Computed values

Compound; Space group; System; Theory; Result
CuGaAsBr; I2_12_12_1; strained +2.25% in shear between [100] and [010]; DFT-PBE; "mean distance to the closest neighbouring atom 2.435 Å; distance from arsenic to the closest atom in its first coordination shell 2.348 Å; largest As–ligand distance in the first coordination shell 2.436 Å"
As2Te3 (arsenic telluride); -; sheet; DFT-PBEsol; "mean distance to the closest neighbouring atom 2.714 Å; thickness d from the bottommost to the topmost atom 6.004 Å; a-axis length 3.974 Å; b 9.910 Å; average Te-site bond length (first coordination sphere) 2.763 Å"
Sr2CuO2I2; I4/mmm; ε = -2.4% along [110], all other strain components zero; PBE+D3(BJ); "mean distance to the closest neighbouring atom 2.535 Å; distance from iodine to the closest atom in its first coordination shell 3.282 Å; largest I–ligand distance in the first coordination shell 3.409 Å"
ScSbSe2Te; -; sheet; DFT-PBE; "mean distance to the closest neighbouring atom 2.786 Å; thickness d from the bottommost to the topmost atom 6.777 Å; a-axis length 4.078 Å; avg. NN distance at the Sc site (3 neighbors) 2.643 Å"
In2Ga2PAs2Sb; Pmm2; +1.6% uniaxial strain along [001], other dimensions held; DFT-PBEsol; "mean distance to the closest neighbouring atom 2.516 Å; distance from arsenic to the closest atom in its first coordination shell 2.502 Å; largest As–ligand distance in the first coordination shell 2.637 Å"
LiAg2; Fd-3m; ε_biax = +2% in the (001) plane, all other strains zero; DFT-PBE; "mean distance to the closest neighbouring atom 2.941 Å; distance from lithium to the closest atom in its first coordination shell 3.248 Å; largest Li–ligand distance in the first coordination shell 3.425 Å"
HgSnSb2Te5; P3m1; at the lattice parameters of HgGeSb2Te5; rev-vdW-DF2; "mean distance to the closest neighbouring atom 3.044 Å; avg. NN distance at the Sn site (6 neighbors) 3.105 Å"
Ag3In; P-3m1; ε_biax = +2.4% in the (0001) plane, all other strains zero; DFT-r2SCAN; "mean distance to the closest neighbouring atom 2.939 Å; distance from indium to the closest atom in its first coordination shell 3.053 Å; largest In–ligand distance in the first coordination shell 3.100 Å"
AgCuCoSn; Pmm2; +3% shear strain between [010] and [100]; DFT-PBEsol; "mean distance to the closest neighbouring atom 2.618 Å; distance from silver to the closest atom in its first coordination shell 2.721 Å; largest Ag–ligand distance in the first coordination shell 2.962 Å"
Sr2BiTaO6; Pmm2; at the lattice parameters of Ba2BiTaO6; DFT-PBEsol; "mean distance to the closest neighbouring atom 2.093 Å; avg. NN distance at the Sr site (8 neighbors) 2.800 Å"
Na2Ga2Se3Te; P3m1; on the lattice of In2Ga2Se3Te; r²SCAN+D3(BJ); "mean distance to the closest neighbouring atom 2.656 Å; avg. NN distance at the Na site (4 neighbors) 2.906 Å"
Hf2GeSiO8; P3m1; on the lattice of W2GeSiO8; DFT-PBEsol; "mean distance to the closest neighbouring atom 1.728 Å; avg. NN distance at the Hf site (4 neighbors) 1.880 Å"
RbCa4AsO3; P-6m2; ε = +1.6% along [0001], all other strain components zero; DFT-PBE; "mean distance to the closest neighbouring atom 2.404 Å; distance from oxygen to the closest atom in its first coordination shell 2.189 Å; largest O–ligand distance in the first coordination shell 2.242 Å"
ordered In0.5Ga0.5N; R3m; ε_biax = +2.25% in the (0001) plane, all other strains zero; DFT-PBEsol; "mean distance to the closest neighbouring atom 2.017 Å; distance from nitrogen to the closest atom in its first coordination shell 1.936 Å; largest N–ligand distance in the first coordination shell 2.188 Å"
CoNi2Pt; P2/m; at the lattice parameters of CoNi2Cu; DFT-PBEsol; "mean distance to the closest neighbouring atom 2.442 Å; avg. NN distance at the Pt site (12 neighbors) 2.466 Å"
TiTaSi4; F222; ε = -2.4% along [100], all other strain components zero; DFT-PBE; "mean distance to the closest neighbouring atom 2.533 Å; distance from tantalum to the closest atom in its first coordination shell 2.582 Å; largest Ta–ligand distance in the first coordination shell 2.827 Å"
InBP2; R3m; ε_biax = +2% in the (0001) plane, all other strains zero; DFT-PBE; "mean distance to the closest neighbouring atom 2.155 Å; distance from indium to the closest atom in its first coordination shell 2.469 Å; largest In–ligand distance in the first coordination shell 2.561 Å"
SrGaSO2; P4/mmm; on the lattice of SrFeSO2; DFT (LDA); "mean distance to the closest neighbouring atom 2.158 Å; avg. NN distance at the Ga site (4 neighbors) 1.940 Å"
TiSi3O8; C2/m; at the lattice parameters of TiGe3O8; DFT-PBE; "mean distance to the closest neighbouring atom 1.871 Å; avg. NN distance at the Si site (6 neighbors) 1.900 Å"
Na2MgSiO4; C222_1; at the lattice parameters of Na2CdSiO4; DFT-r2SCAN; "mean distance to the closest neighbouring atom 1.884 Å; avg. NN distance at the Mg site (4 neighbors) 1.992 Å"
LiPdGa6; P4/mmm; on the lattice of CePdGa6; DFT-PBE; "mean distance to the closest neighbouring atom 2.634 Å; avg. NN distance at the Li site (16 neighbors) 3.362 Å"
Zr3SiO8; P2/m; at the lattice parameters of Sn3SiO8; DFT-PBEsol; "mean distance to the closest neighbouring atom 1.937 Å; avg. NN distance at the Zr site (6 neighbors) 2.061 Å"
RbScCuN2; P-4m2; strained +3.6% in shear between [100] and [001]; DFT-PBE; "mean distance to the closest neighbouring atom 2.293 Å; distance from scandium to the closest atom in its first coordination shell 2.104 Å; largest Sc–ligand distance in the first coordination shell 2.106 Å"
RbScO2; P6_3/mmc; ε_biax = -4.5% in the (0001) plane, all other strains zero; DFT-PBE; "mean distance to the closest neighbouring atom 2.290 Å; distance from oxygen to the closest atom in its first coordination shell 2.127 Å; largest O–ligand distance in the first coordination shell 2.127 Å"
RuCo; P-3m1; at the lattice parameters of RuRh; DFT-PBE; "mean distance to the closest neighbouring atom 2.629 Å; avg. NN distance at the Co site (12 neighbors) 2.691 Å"
ZrSi3O8; Cmmm; on the lattice of GeSi3O8; DFT-PBEsol; "mean distance to the closest neighbouring atom 1.778 Å; avg. NN distance at the Zr site (6 neighbors) 1.975 Å"
ordered GaTe0.5Se0.5; P-3m1; ε = -3.6% along [0001], all other strain components zero; PBE+D3(BJ); "mean distance to the closest neighbouring atom 2.502 Å; distance from selenium to the closest atom in its first coordination shell 2.519 Å; largest Se–ligand distance in the first coordination shell 2.519 Å"
YSc5GaN7; Cm; ε_biax = +2.4% in the (001) plane, all other strains zero; DFT-PBEsol; "mean distance to the closest neighbouring atom 2.208 Å; distance from gallium to the closest atom in its first coordination shell 2.070 Å; largest Ga–ligand distance in the first coordination shell 2.262 Å"
GeIn2Sb2Te7; P3m1; at the lattice parameters of GeBi2Sb2Te7; rVV10; "mean distance to the closest neighbouring atom 3.049 Å; avg. NN distance at the In site (6 neighbors) 3.104 Å"
SrSeO4 (strontium selenate); F-43m; at the lattice parameters of BaSeO4; DFT-PBEsol; "mean distance to the closest neighbouring atom 1.902 Å; avg. NN distance at the Sr site (12 neighbors) 3.133 Å"
Cd3HgTe4; Pm; +3% uniaxial strain along [010], other dimensions held; DFT-PBE; "mean distance to the closest neighbouring atom 2.878 Å; distance from cadmium to the closest atom in its first coordination shell 2.873 Å; largest Cd–ligand distance in the first coordination shell 2.898 Å"
HfBr2 (hafnium dibromide); -; sheet; DFT-r2SCAN; "mean distance to the closest neighbouring atom 2.750 Å; thickness d from the bottommost to the topmost atom 4.143 Å; a-axis length 3.422 Å; b 6.390 Å; avg. NN distance at the Hf site (10 neighbors) 2.943 Å"